Calculated properties

## rhombohedral C4 O1 Zr5(10-11) surface in R-3m, outermost layer half a plane of C, subsurface Zr, C, Zr, C, Zr and C
r²SCAN results
E_vac − E_F: 3.93 eV

## tetragonal Ca1 P2 Pd2(001) surface in I4/mmm, outermost layer half a plane of P, subsurface Ca
r²SCAN results
E_vac − E_F: 3.62 eV